DFT results

HSE06 gives the gallium–sulfur complex (Ga_As–S_As) in zinc-blende GaAs (ground-state structure at each charge state q) a lowest eigenvalue of the elastic dipole tensor in charge state 0 (positive for lattice expansion) of -2.7 eV, an intermediate principal elastic dipole component, charge 0 (sign convention: positive = expansive) of 2.5 eV and a largest principal value of the elastic dipole tensor in charge state 0 (positive for lattice expansion) of 3.3 eV.
r²SCAN+rVV10 gives cation-anion co-doped m-ZrO2 (P21/c), Y on 3.12% of cation sites, Cl on 1.56% of anion sites (fully relaxed, single Zr31YO63Cl SQS) an effective coordination number of Y of 6.1, a mean bond length of yttrium atoms of 2.258 Å, an effective coordination number of Zr of 6.7, a mean bond length of zirconium atoms of 2.146 Å, an effective coordination number of O of 3.4 and a mean bond length of oxygen atoms of 2.148 Å.